DFT results

PBE run on Pt2Ru3 (I4/mmm), +1.6% biaxial strain in the (001) plane, other dimensions held finished: mean NN distance = 2.727 Å, shortest center-to-vertex distance in the Pt coordination polyhedron = 2.763 Å, longest Pt bond length in the first coordination shell = 2.910 Å
rev-vdW-DF2 run on NiBrI (R3m), (0001) in-plane biaxial strain of +4.5%, no out-of-plane cell relaxation finished: mean NN distance = 2.678 Å, shortest center-to-vertex distance in the Ni coordination polyhedron = 2.656 Å, longest Ni bond length in the first coordination shell = 2.721 Å
PBEsol run on Mg2TiGeO6 (R3), uniaxial strain ∥ [0001]: +1.6%, transverse dimensions constant finished: mean NN distance = 1.909 Å, shortest center-to-vertex distance in the Ge coordination polyhedron = 1.858 Å, longest Ge bond length in the first coordination shell = 2.001 Å
PBEsol run on LuScSi2O7 (C2), (100) in-plane biaxial strain of +3.6%, no out-of-plane cell relaxation finished: mean NN distance = 1.754 Å, shortest center-to-vertex distance in the Sc coordination polyhedron = 2.162 Å, longest Sc bond length in the first coordination shell = 2.184 Å
PBEsol run on indium aluminum arsenide In2Al3As5 (I-4m2), +1.5% shear deformation between [100] and [001] finished: mean NN distance = 2.496 Å, shortest center-to-vertex distance in the Al coordination polyhedron = 2.464 Å, longest Al bond length in the first coordination shell = 2.490 Å
PBEsol run on W4Ta3 intermetallic (I4mm), lattice fixed to that of W4Mo3 finished: mean NN distance = 2.642 Å, average nearest-neighbor distance at the 12-coordinate Ta site = 2.862 Å
r²SCAN+D3(BJ) run on indium gallium selenide InGa7Se8 (P3m1), +3.6% shear deformation between [1-100] and [0001] finished: mean NN distance = 2.467 Å, shortest center-to-vertex distance in the In coordination polyhedron = 2.591 Å, longest In bond length in the first coordination shell = 2.606 Å
LDA run on indium niobium sulfide InNbS3, 2D slab, ε_biax = -0.75% in plane finished: mean NN distance = 2.380 Å, vertical height h between the lowest and highest atoms = 6.278 Å, shortest center-to-vertex distance in the In coordination polyhedron = 2.480 Å, longest In bond length in the first coordination shell = 2.724 Å
r2SCAN run on TaVCN (P31m), +1.5% uniaxial strain along [11-20], other dimensions held finished: mean NN distance = 2.147 Å, shortest center-to-vertex distance in the V coordination polyhedron = 2.115 Å, longest V bond length in the first coordination shell = 2.163 Å
PBEsol run on scandium indium oxide ScInO3 (R32), uniaxial strain ∥ [11-20]: +1.6%, transverse dimensions constant finished: mean NN distance = 2.105 Å, shortest center-to-vertex distance in the O coordination polyhedron = 2.076 Å, longest O bond length in the first coordination shell = 2.291 Å
LDA run on GeSi3O8 (C2), +2% biaxial strain in the (100) plane, other dimensions held finished: mean NN distance = 1.623 Å, shortest center-to-vertex distance in the Si coordination polyhedron = 1.609 Å, longest Si bond length in the first coordination shell = 1.619 Å
PBEsol run on layered perovskite KLaTiO4, (001) in-plane biaxial strain of +2%, no out-of-plane cell relaxation finished: mean NN distance = 2.123 Å, shortest center-to-vertex distance in the K coordination polyhedron = 2.767 Å, longest K bond length in the first coordination shell = 2.893 Å
PBE run on In4GaPAs4 (I4mm), (001) in-plane biaxial strain of +2.25%, no out-of-plane cell relaxation finished: mean NN distance = 2.740 Å, shortest center-to-vertex distance in the As coordination polyhedron = 2.662 Å, longest As bond length in the first coordination shell = 3.058 Å
r2SCAN run on ZrTi3Si3Ge (Pm), (001) in-plane biaxial strain of +3.6%, no out-of-plane cell relaxation finished: mean NN distance = 2.595 Å, shortest center-to-vertex distance in the Ti coordination polyhedron = 2.621 Å, longest Ti bond length in the first coordination shell = 2.988 Å
PBE run on In4Al2N3As3 (Cm), on the lattice of In4Al2N3P3 finished: mean NN distance = 2.132 Å, average nearest-neighbor distance at the 4-coordinate As site = 2.485 Å
PBE run on rubidium ozonide (I4/mcm), lattice fixed to that of KO3 finished: mean NN distance = 1.755 Å, average nearest-neighbor distance at the 8-coordinate Rb site = 2.912 Å
PBE+D3(BJ) run on Nb2O3Se (P3m1), +3% biaxial strain in the (0001) plane, other dimensions held finished: mean NN distance = 2.201 Å, shortest center-to-vertex distance in the O coordination polyhedron = 2.072 Å, longest O bond length in the first coordination shell = 2.308 Å
PBE run on indium gallium phosphide InGa3P4 (P-43m), lattice fixed to that of InGa3As4 finished: mean NN distance = 2.525 Å, average nearest-neighbor distance at the 4-coordinate P site = 2.540 Å
r2SCAN run on Cs3TaO8 (I-42m), +3% biaxial strain in the (110) plane, other dimensions held finished: mean NN distance = 1.937 Å, shortest center-to-vertex distance in the Ta coordination polyhedron = 2.014 Å, longest Ta bond length in the first coordination shell = 2.070 Å
PBEsol run on lithium platinum antimonide Li2PtSb (F-43m), lattice fixed to that of Li2PtGa finished: mean NN distance = 2.592 Å, average nearest-neighbor distance at the 8-coordinate Sb site = 2.592 Å
PBE run on Sr2ZrNbO6 (P4/mmm), on the lattice of Sr2ZrVO6 finished: mean NN distance = 2.160 Å, average nearest-neighbor distance at the 6-coordinate Nb site = 1.989 Å
LDA run on Mo3Mn3IrCo intermetallic (Pm), lattice fixed to that of Mo3Mn3IrPt finished: mean NN distance = 2.450 Å, average nearest-neighbor distance at the 12-coordinate Co site = 2.620 Å
PBE run on Au2PbS3 (Cc), +1% uniaxial strain along [010], other dimensions held finished: mean NN distance = 2.381 Å, shortest center-to-vertex distance in the Au coordination polyhedron = 2.296 Å, longest Au bond length in the first coordination shell = 2.313 Å
LDA run on alpha-tungsten monoboride (I41/amd), (001) in-plane biaxial strain of -3%, no out-of-plane cell relaxation finished: mean NN distance = 2.030 Å, shortest center-to-vertex distance in the B coordination polyhedron = 1.822 Å, longest B bond length in the first coordination shell = 1.822 Å
PBEsol run on ScYN2 (P4/mmm), on the lattice of GdYN2 finished: mean NN distance = 2.445 Å, average nearest-neighbor distance at the 6-coordinate Sc site = 2.445 Å
rev-vdW-DF2 run on MnTiO2Br2 (Pmm2), lattice fixed to that of MnZrO2Br2 finished: mean NN distance = 2.229 Å, average nearest-neighbor distance at the 4-coordinate Ti site = 2.018 Å
PBEsol run on NbRuCo2 (Pmm2), +1% uniaxial strain along [100], other dimensions held finished: mean NN distance = 2.579 Å, shortest center-to-vertex distance in the Nb coordination polyhedron = 2.541 Å, longest Nb bond length in the first coordination shell = 2.679 Å
PBE run on lead telluride (P63/mmc), (0001) in-plane biaxial strain of -4.5%, no out-of-plane cell relaxation finished: mean NN distance = 3.211 Å, shortest center-to-vertex distance in the Pb coordination polyhedron = 3.211 Å, longest Pb bond length in the first coordination shell = 3.211 Å
PBEsol run on LiMgN (Pnma), -4.5% biaxial strain in the (100) plane, other dimensions held finished: mean NN distance = 2.024 Å, shortest center-to-vertex distance in the Mg coordination polyhedron = 2.051 Å, longest Mg bond length in the first coordination shell = 2.131 Å
PBE+D3(BJ) run on SbB5N6 (P-6m2), lattice fixed to that of AlB5N6 finished: mean NN distance = 1.527 Å, average nearest-neighbor distance at the 3-coordinate Sb site = 1.527 Å
PBEsol run on wurtzite indium nitride (P63mc), +2.25% shear deformation between [11-20] and [0001] finished: mean NN distance = 2.154 Å, shortest center-to-vertex distance in the In coordination polyhedron = 2.154 Å, longest In bond length in the first coordination shell = 2.165 Å
PBE run on indium scandium oxide In3ScO6 (R3), lattice fixed to that of In3GaO6 finished: mean NN distance = 2.093 Å, average nearest-neighbor distance at the 6-coordinate Sc site = 2.118 Å